## Ti2As [#62], (001) facet, 8.1 Å thick
r²SCAN results
density of states within about 0.2 eV of the Fermi level: 0.889 states/eV per atom

## Mn2CoAl [#216], W on the Co site, 12.5% W doping
PBEsol+DMFT results
largest lasting moment of a d shell in the paramagnet: 3.240 μB
largest instantaneous moment of a d shell: 3.475 μB

## La3AlO [#63], (100) facet, 3.8 Å thick
PBEsol results
density of states within about 0.2 eV of the Fermi level: 1.685 states/eV per atom

## SrCuAsF [P4/nmm], (101) surface, 11.0 Å film
HSE06 results
remark: doubtful: it includes the strain energy of another functional's geometry
surface energy: 0.66 J/m²

## ordered Hf0.5Zr0.5W2 [#216]
r²SCAN results
bulk modulus: 228 GPa

## Be3ZnTe3S [#160]
r²SCAN results
shear modulus (Hill average): 40.73 GPa
Young's modulus (Hill average): 100.8 GPa
energy of mixing from Be3ZnTe4 and Be3ZnS4 in the P-43m structure: 64.16 meV/atom
Poisson's ratio (Hill average): 0.237
longitudinal speed of sound in a polycrystal: 4.943 km/s
transverse speed of sound in a polycrystal: 2.900 km/s

## Y4IrIn [#216]
LDA results
density of states within about 0.4 eV of the Fermi level: 0.881 states/eV per atom

## BeLa3LuS7 [#173], Br on the S site (site 1 of 3), sublattice concentration 1/14
PBEsol results
substitution energy: 0.34 eV

## La6GaSb2 [#189], (10-10) facet, 7.4 Å thick
r²SCAN results
work function: 2.63 eV

## Zr6CuAs2 [#189], (10-10) facet, 12.8 Å thick
r²SCAN results
work function: 3.66 eV

## HfZrNb2Si2 [I4mm]
v2-sregTM results
density of states within about 0.4 eV of the Fermi level: 0.494 states/eV per atom

## ordered CdSe0.75Te0.25 [#156], I on the Se site (site 1 of 6), sublattice concentration 1/18
r²SCAN results
calculated widest gap near the Fermi level: 0.213 eV
calculated gap between filled and empty levels: 0.000 eV

## NbW4Mo [#156], (11-20) facet, 9.0 Å thick
PBEsol results
work function: 4.76 eV

## SnSi6C2Ge5 [P1], neutral C vacancy (next to 3 Si and 1 Sn), 28-atom cell, from the pure elements
AM05 results
remark: doubtful: it includes the strain energy of another functional's geometry
formation energy: -0.71 eV

## CaFeOSe [#62], neutral Fe interstitial, 32-atom simulation cell, with respect to the elemental phases
r2SCAN+rVV10 results
remark: doubtful: it includes the strain energy of another functional's geometry
formation energy: 3.46 eV

## zirconium orthogermanate (ZrGeO4) [#15], Be on the Ge site, sublattice concentration 1/4
r²SCAN results
net spin moment of the cell: 2 μB
largest spin moment on one atom: 0.590 μB